Mg3GeN3 in R-3 by GGA-PBEsol (remark: doubtful) => phonon thermal conductivity along the c-axis at 300 K 3.482 W m⁻¹ K⁻¹